First-principles data

[GGA-PBEsol] AuCuTlRbI4 [C2] (remark: doubtful): mean electron mass = 1.27 m_e
[PET-MAD-S 1.6 (machine-learned potential)] Zn5Ti [Cmmm]: lowest optical phonon at the zone centre (negative if imaginary) = 98.91 cm⁻¹
[HSE06 hybrid DFT] Cd5S2Se3 [R3m], (0001)-plane biaxial strain: +0.5%: calculated smallest direct gap = 1.536 eV, energy relative to the unstrained cell = 0.397 meV/atom, mean in-plane stress, positive in tension = 0.461 GPa
[GGA-PBEsol] In4GaZnLa6 [I4/mmm]: longitudinal speed of sound in a polycrystal = 3.458 km/s, transverse speed of sound in a polycrystal = 1.800 km/s, elastic Debye temperature = 197.3 K
[r2SCAN meta-GGA] InFe [Pm-3m] (remark: doubtful; without LO-TO splitting): top optical phonon = 179 cm-1
[HSE06 hybrid DFT] AuBa2N [R-3m], in the unit cell of Sr2AuN: calculated smallest direct gap = 0.925 eV
[RS-DDH] ZrO2 [P42/nmc]: calculated band gap = 6.0 eV; vs measured: band gap = 5.8 eV (tetragonal)
[r2SCAN+SOC] AlGa5PN5 [P3m1]: calculated band gap = 0.0 eV
[HSE06 hybrid DFT] AuPdPtLa [Pmmm]: density of states within about 0.2 eV of the Fermi level = 0.188 states/eV per atom, mean Fermi velocity = 6.587 10⁵ m/s
[r2SCAN meta-GGA] Ni2Pt2W [C2/m]: volume = 13 Å³/atom
[HSE06 hybrid DFT] NaO2Cl [C2/c], +0.5% [001] uniaxial strain: calculated smallest direct gap = 4.292 eV
[EAM (force field)] Ni2Co [I4/mmm], (001)-plane biaxial strain: +1% (remark: without LO-TO splitting): top optical phonon = 263 cm-1
[GGA-PBEsol] RuNi2Al3 [P4/mmm]: density of states within about 0.2 eV of the Fermi level = 0.369 states/eV per atom, shear modulus (Hill average) = 100.6 GPa, Young's modulus (Hill average) = 255.4 GPa, elastic constant C11 = 270.9 GPa, elastic constant C12 = 150.8 GPa, elastic constant C13 = 124.9 GPa
[HSE06 hybrid DFT] Sn2Pb3CdS6 [Pm], under 3 GPa: calculated band gap = 0.0 eV
[r2SCAN+rVV10] Ta2CO [P4/mmm]: density of states within about 0.2 eV of the Fermi level = 0.455 states/eV per atom, mean Fermi velocity = 6.497 10⁵ m/s
[r2SCAN meta-GGA] SnAg2BaS4 [I222], -2.4% [010] uniaxial strain: lowest optical phonon at the zone centre (negative if imaginary) = 49.32 cm⁻¹
[PBEsol+DMFT] FeB4 [Pnnm]: largest lasting moment of a d shell in the paramagnet = 0.169 μB, largest instantaneous moment of a d shell = 1.598 μB, mass enhancement of the quasiparticles = 1.177
[HISS+SOC] Zn3Cd2Se3Te2 [R3m], (11-20)-plane biaxial strain: +1%: calculated smallest direct gap = 0.874 eV, energy relative to the unstrained cell = 1.682 meV/atom, mean in-plane stress, positive in tension = 0.986 GPa
[GGA-PBEsol] SnHgCuNaS4 [I-4], in the unit cell of AgCuHgSnS4 (remark: without LO-TO splitting): top optical phonon = 355 cm-1
[WC] Ag2BiAsO6 [C2]: calculated band gap = 0.0 eV
[HSE06 hybrid DFT] Zn2TeSe [Cm]: mean electron mass = 0.19 m_e
[DD-RSH-CAM] TiLi2N2 [P-3m1], -1.2% [1-100] uniaxial strain: calculated smallest direct gap = 2.985 eV
[PET-MAD-S 1.6 (machine-learned potential)] SnCd4Se2Te3 [R3m]: lowest optical phonon at the zone centre (negative if imaginary) = 30.82 cm⁻¹
[HSE06 hybrid DFT] Zn2Ge2PAs3 [C2]: energy of formation = -0.2 eV/atom
[r2SCAN meta-GGA] Ir2CoNi [C2/m]: lowest optical phonon at the zone centre (negative if imaginary) = 117.8 cm⁻¹
[PBE0] xenotime-type GdAsO4: calculated band gap = 6.8 eV
[r2SCAN meta-GGA] Sn2Pb3S3Se2 [R3m], under 1 GPa: change in volume = -1.776 %
[r2SCAN meta-GGA] MoPt [Pmma], -2.4% biaxial strain in the (010) plane, other dimensions held: lowest optical phonon at the zone centre (negative if imaginary) = 102.2 cm⁻¹
[SG4] Nb [Im-3m], -1% biaxial strain in the (001) plane: resistivity times mean free path, ρλ (in the basal plane) = 3.789 10⁻¹⁶ Ω m², resistivity times mean free path, ρλ (along c) = 3.868 10⁻¹⁶ Ω m², energy relative to the unstrained cell = 3.531 meV/atom, mean in-plane stress, positive in tension = -2.719 GPa
[PET-OMat-S (machine-learned potential)] NiZnYGe2 [I-4m2]: lowest optical phonon at the zone centre (negative if imaginary) = 57.16 cm⁻¹
[r2SCAN meta-GGA] InBN2 [P-4m2], under 1.5 GPa: volume = 10 Å³/atom
[GGA-PBEsol] GeTe2 [P-3m1], in the unit cell of PtTe2: density of states within about 0.2 eV of the Fermi level = 0.494 states/eV per atom, mean Fermi velocity = 11.62 10⁵ m/s